First-principles data

NaCl-type InP, +1.6% axial strain in the [110] direction / LDA / D(E) averaged from about 0.2 eV below to about 0.2 eV above E_F: 0.542 states/eV per atom / average Fermi velocity: 7.558 10⁵ m/s / E_strained − E_unstrained: 1.453 meV/atom / applied uniaxial stress (σ > 0 for tension): 1.356 GPa